DFT results

- DyMg3 (#225): r2SCAN (remark: 4f levels left out) calculated energy band gap 0.0 eV
- HoSF (#129): r2SCAN density 7.52 g/cm³, decomposition energy ΔEd (compound minus competing phases) -9 meV/atom; vs experimental value: density = 7.46 g/cm³ (tetragonal PbFCl type, X-ray density)
- KBiCo2O6 (#12), NM calculation: r2SCAN E_f -1.3 eV atom⁻¹
- Au2Cd2Pb (I4/mmm): r2SCAN density 12.58 g/cm³, atomisation energy per atom 2.44 eV atom⁻¹, N(EF) 0.348 per eV per atom
- Na3AgO2 (Ibam), neutral Ag vacancy, Ag-rich: r2SCAN ΔEf 1.3 eV
- TiN on 1.8 nm HfO2 and 0.5 nm SiO2, oxygen plane with 3 N, contact plane with 4 W: PBEsol interface lineup with HSE06 oxide band edges gate effective work function 4.41 eV
- LaAlF6 (R-3): HSE06 calculated energy band gap 9.1 eV
- CH3/H/SH-terminated Si(111) (1:1:1) at a strain of +2%: HSE06 surface electron affinity 3.88 eV
- PdPtSn2 (#164): r2SCAN density 11.04 g/cm³, decomposition energy ΔEd (compound minus competing phases) -1 meV/atom, atomisation energy per atom 4.60 eV atom⁻¹, N(EF) 0.39 per eV per atom
- zinc germanate (#122): r2SCAN net magnetization 0.0 μ_B/atom
- Ba2TaMo3P4 (#132): PBE calculated energy band gap 0.0 eV
- copper molybdate (#82): r2SCAN+U net magnetization 0.2 μ_B/atom